* BiMoN3 (P4mm): DFT (LDA) density of states within about 0.2 eV of the Fermi energy 0.131 states/eV per atom
* 1T-chromium ditelluride, sheet, 4-layer: rVV10 work function φ 5.31 eV